DFT results

formula & case & method & remark & core-level Ru 3d5/2 binding-energy shift (relative to Ru bonded to 7 C in gaseous Ru(dmbd)(CO)3, after adding the adsorbate-free surface's work function) [eV] \\
\hline
bare RuAl(110) & Ru atom (bonded to 7 C, and to 2 Al of the surface) of intact adsorbed tricarbonyl(2,3-dimethylbutadiene)ruthenium, coverage 1.00 per nm² & RPBE ΔSCF on r²SCAN+rVV10 geometries & not checked against measurements; at best metastable, as a reacted form is lower; less sure for a transition metal in a compound & -2.36 \\